Simulation summary

MnTiF₆(001) surface (Fm3̄m, cubic), 4.0 Å thick film by HSE -> largest single-site spin moment (m_max) 4.391 μB
Ag2FeGeSe4 (Pmn21) by r²SCAN -> largest single-site spin moment (m_max) 3.282 μB